Computed values

Q: What does DFT (r2SCAN) give for MgZrCo [Cmcm] (at 3 GPa)?
A: The volume is 18 Å³ per atom.